Task: estimate the HISS result for the (1 0 0) facet of LaIr₂GeSi [I4mm] (4.1 Å film).
Answer: density of states within about 0.2 eV of the Fermi energy 0.427 states/eV per atom

Q: What does r2SCAN give for a neutral Pt monovacancy (3-fold site) in Ca₃Pt₄Si₂ [C2/m] (27-atom cell)?
A: The density of states within about 0.4 eV of the Fermi energy is 0.454 states/eV per atom.

Task: estimate the r2SCAN result for Ag₂HgSeI₂ [Cmc2₁].
Answer: mass per unit volume 6.264 g/cm³, average nearest-neighbour interatomic distance 2.668 angstrom, lattice parameter a 14.18 angstrom, cell parameter along the b axis 7.631 angstrom, unit cell dimension c 7.340 angstrom and average distance d_avg from Se to the 4 nearest atoms 2.600 angstrom

Task: estimate the r²SCAN+rVV10 result for ordered PtSe₁.₅Te₀.₅ [P2/m].
Answer: density of states within about 0.4 eV of the Fermi energy 0.262 states/eV per atom

Q: What does r²SCAN+SOC give for a neutral Pd monovacancy (site 3 of 5) in LaY₃Pd₁₂ [P4/mmm] (32-atom cell, from the pure elements) (remark: doubtful: it includes the strain energy of another functional's geometry)?
A: The energy of formation is 1.73 eV.

Q: What does HSE06+D3 give for a sheet of SbS₂ [C2/m] (2 layers)?
A: The average nearest-neighbour interatomic distance is 2.307 angstrom, the distance between the outermost atomic planes is 8.031 angstrom and the average interlayer distance d is 5.165 angstrom.

Q: What does PBEsol give for neutral Al on the P site in NiAs-type AlP [P6₃/mmc] (72-atom cell, P-rich) (remark: doubtful)?
A: The energy of formation is 2.96 eV.

Q: What does HSE06 give for a (001) film of TiIn (about 10 Å thick ({10-10} on the underlying hexagonal axes), with Cd for the outermost In)?
A: The computed VBM–CBM gap is 0.00 eV.

Task: estimate the DD-RSH-CAM+SOC result for a neutral Cd interstitial in Cd₃Hg₂Zn₃S₈ [P3m1] (48-atom cell).
Answer: computed largest gap near EF 2.043 eV and computed energy gap between occupied and unoccupied states 2.043 eV

Q: What does PBEsol give for CdZn4S5 [Imm2]?
A: The effective mass of electrons is 0.16 m₀.

Task: estimate the r2SCAN result for the (1 0 1) facet of Ag₃Cu₇ [P4/mmm] (8.4 Å film).
Answer: vacuum work function 4.30 eV

Q: What does MACE-MPA-0 (machine-learned potential) give for W₃Mo₄ [C2/m]?
A: The E_f is 0.00 eV per atom.

Task: estimate the HISS result for Sr₂Sn₃O₈ [C2/m].
Answer: computed minimum vertical band gap 5.472 eV

Task: estimate the r2SCAN result for Nb2S3 [C2/m].
Answer: density of states within about 0.4 eV of the Fermi energy 0.381 states/eV per atom

Q: What does HSE06 give for the (100) surface of Pd2GeSi [P21] (9.8 Å film)?
A: The computed VBM–CBM gap is 0.00 eV.

Q: What does HSE06 give for Li substituting for Cu (site 1 of 2) in AuCu3 [I4/mmm] (1 in 24)?
A: The substitution energy is -0.59 eV.